Simulation summary

Crystal & Space group & System & Functional & Result & experiment \\
\hline
PbCd5Se6 & R3 & - & DFT-HSE06 & enthalpy of formation -0.69 eV per atom & - \\
PbOsVLi & F$\bar{4}$3m & - & RPA@r²SCAN & enthalpy of formation 0.10 eV per atom & - \\
LiY$_3$La$_2$S$_8$ & P1 & - & MACE-MPA-0 (machine-learned potential) & compression modulus 63 GPa & - \\
Ti6AuAs2 & P-62m & - & PET-OMat-S (machine-learned potential) & enthalpy of formation -0.59 eV per atom & - \\
SiC & Imm2 & +1.6% biaxial strain in the (100) plane & DFT-HSE06 & calculated E$_g$ 1.34 eV & unstrained SiC (6H): band gap 3.02 eV (below 5 K) \\
aluminium thiophosphate & I$\bar{4}$ & - & r²SCAN+D3(BJ) & average electron effective mass 0.78 m0 & - \\
InPdSc & Cmcm & - & DFT-r2SCAN & crystallographic density D$_x$ 7.735 g cm⁻³; average distance from each atom to its closest neighbor 2.803 Å; unit-cell parameter a 4.758 Å; unit-cell edge length b 8.242 Å; length of lattice vector c 5.828 Å; avg. NN distance at the In site (12 neighbors) 3.077 Å & - \\
Zn$_3$Hg$_3$Se$_4$Te$_2$ & Cm & - & r²SCAN+D3(BJ) & directionally averaged hole effective mass (harmonic mean) 0.120 m0 & - \\
Pb$_2$SeBr$_2$ & R$\bar{3}$m & - & DFT (LDA) & compression modulus 27 GPa & - \\
Y$_6$As$_2$PSb$_3$ & C2/m & - & OFR2 & calculated E$_g$ 0.00 eV & - \\
Zn$_4$CdS$_4$Te & R3m & - & DFT-r2SCAN & cell volume per atom 22.4 A^3/atom & - \\
V3Se2 & I4/mmm & - & rVV10 & cell volume per atom 17.0 A^3/atom & - \\
Ti2S2SeTe & P3m1 & on the lattice of Zr2S2SeTe & r²SCAN+rVV10 & lowest Γ-point phonon frequency excluding acoustic modes (imaginary reported as negative) -76.50 cm⁻¹ & - \\
normal spinel dizinc stannate & - & - & DFT-r2SCAN & cell volume per atom 11.5 A^3/atom & - \\
fluorite-type CoSi2 & Fm-3m & -1% uniaxial strain along [111] & LAK & average DOS within approximately ±0.2 eV of the Fermi level 0.328 states/eV per atom; ⟨v$_F$⟩ 7.712 10⁵ m/s; strain energy per atom 1.061 meV per atom; σ$_{uniaxial}$ (tensile > 0) -2.620 GPa & - \\
AuNi$_5$ & P4/mmm & - & PET-OMat-S (machine-learned potential) & lowest Γ-point phonon frequency excluding acoustic modes (imaginary reported as negative) 74.79 cm⁻¹ & - \\